{"compound": "HfSiO4", "space_group": "I41/amd", "system": "vacancy of O, charge -1, spin 1/2, about Cs symmetry, nucleus: O with 1 Si at 1.59 Å and 2 Hf at 2.02 to 2.76 Å, 2.76 Å from the atom with the most spin", "method": "r2SCAN on HSE06 geometries", "remark": "this charge is never the stable one", "CQ(¹⁷O) [MHz]": -3.14, "Voronoi spin population of the atom [electrons]": 0.017}
{"compound": "InGaZnO4 (amorphous, low density, 4.75 g/cm³)", "system": "Zn atom (bonded to 4 O; 3.39 Å from the defect) at interstitial H (charge +1; as a hydroxyl; nearest metals Zn at 2.4 Å, Zn at 2.4 Å, Ga at 2.7 Å, In at 2.9 Å and Zn at 3.4 Å)", "method": "LAK on r2SCAN geometries", "remark": "such values missed their lab check; a learned potential made the glass; the sign means little, as η is near 1", "nuclear quadrupole coupling constant C_Q of ⁶⁷Zn [MHz]": 34.1}
{"compound": "AlH2_ad → AlH_ad + H_ad on Al-terminated γ-TiAl (110)", "method": "rev-vdW-DF2", "remark": "this method puts whole depositions too far uphill", "ΔE of reaction with adsorbates at infinite separation [eV]": -0.57}
{"compound": "Ti(C2H5)Cl3 adsorbed on Al-terminated Al3Ti(110)", "method": "rev-vdW-DF2", "remark": "this method missed its lab check", "formation energy relative to Ti(s), CH4(g), HCl(g) and H2(g) [eV]": -4.48}
{"compound": "beta-silicon carbide", "system": "O_C–v_Si complex, 3C polytype, charge +1, spin 3/2, about C3v symmetry, nucleus: Si with 4 C at 1.88 to 1.89 Å, 4.61 Å from the atom with the most spin, mean of 6 alike", "method": "HSE06", "remark": "a state with opposed spins is lower; not HSE06's ground state", "Voronoi spin population of the atom [electrons]": 0.007, "spin-up minus spin-down s occupation in the atom's PAW sphere [electrons]": 0.001, "atomic p spin population ρp (PAW sphere) [electrons]": 0.003, "d-orbital spin population in the atom's PAW sphere [electrons]": 0.001}
{"compound": "the gas-phase dissociative ionization e⁻ + C2F4 → CF2⁺ + CF2 + 2 e⁻", "system": "parent molecule: tetrafluoroethylene", "method": "CCSD(T)//ωB97X-D3(BJ)", "reaction threshold energy from thermochemistry at 0 K [eV]": 14.22}
{"compound": "gadolinium-doped wurtzite GaN (8.33% of cation sites)", "system": "(0001) growth plane, +3% biaxial strain, disorder represented by a single quasi-random Ga44Gd4N48 supercell", "method": "HSE06 on r2SCAN+rVV10 geometries", "remark": "this method missed its lab check; 4f levels left out", "calculated band-gap energy (counting any defect levels) [eV]": 2.73}
{"compound": "Si(100)-(2×1) with the dangling bond of each dimer atom saturated by H", "system": "band of the Si-H stretch of SiH bonded to three Si (one mode per cell) at the reacting site after the step Si-H* + MoO2Cl2 → Si-MoO2Cl* + HCl, in-plane cell area of 1.2 nm²", "method": "r2SCAN+rVV10", "remark": "not checked against measurements; this method's intensities are noisy on Si and Ge, and weak ones by twofold or more; the product may have lower forms", "infrared band strength per cell for out-of-plane polarisation [km/mol]": 8.1}
{"compound": "amorphous oxide with a metal composition of In:Ga:Zn = 4:1:1", "system": "O atom (bonded to 3 In; to 4 In without the defect; 2.93 Å from the defect) at an O vacancy holding one H (charge +1; as H on metal; the missing O was bonded to 2 In and 1 Ga; nearest metals In at 2.0 Å, In at 2.2 Å, Ga at 2.9 Å, In at 3.3 Å and In at 3.9 Å)", "method": "LAK on r2SCAN geometries", "remark": "such values missed their lab check; a learned potential made the glass; includes a lasting rearrangement of the glass", "C_Q (e²qQ/h) of ¹⁷O [MHz]": 3.65}
{"compound": "amorphous Ga-Zn oxide (Ga:Zn = 5:1)", "system": "Ga atom (bonded to 4 O; 3.57 Å from the defect) at interstitial H (charge -1; as H on metal; nearest metals Ga at 1.6 Å, Ga at 2.1 Å, Ga at 3.0 Å, Ga at 3.1 Å and Zn at 3.3 Å)", "method": "r²SCAN", "remark": "not checked against measurements; a learned potential made the glass; usually not the lowest form at this charge; includes a lasting rearrangement of the glass; without the cell's charged background, about 0.2 eV higher per unit of positive charge; with the core hole its sign may differ", "ΔEB(Ga 1s, initial state) with respect to the pristine-film Ga average [eV]": 0.26, "initial-state Ga 1s core-level binding energy shift relative to the same atom in the defect-free structure [eV]": -0.03}
{"compound": "polar orthorhombic (Pca21) Hf0.25Zr0.75O2 with Ce on 3.12% of the cation sites", "system": "stress-free, one quasi-random Zr24Hf7CeO64 cell, single domain, axis 1 the long one and 3 along the polarization as counted from fluorite", "method": "LDA", "remark": "not checked against measurements", "elastic constant C11 [GPa]": 403, "elastic constant C22 [GPa]": 396, "elastic constant C33 [GPa]": 375, "elastic constant C23 [GPa]": 135, "elastic constant C13 [GPa]": 131, "elastic constant C12 [GPa]": 168}
{"compound": "(22-41) symmetric tilt grain boundary about the [1-100] axis in hcp Ti", "method": "PBEsol + Landauer transport", "remark": "the same calculation in r2SCAN missed its lab check; its magnetic state is unsure", "resistance-area product [fΩ m²]": 0.912, "average reflection probability R [%]": 36.8, "G/A (Landauer) [×10¹⁵ S/m²]": 0.4032}